DFT results

| crystal | space group | functional | result |
|---|---|---|---|
| NiMnTc2O6 | R3 | r2SCAN | theoretical smallest direct band-gap energy E_g,dir 1.17 eV |
| La2NiVO6 | P-1 | r²SCAN+U | magnetization M 0.00 μB per atom |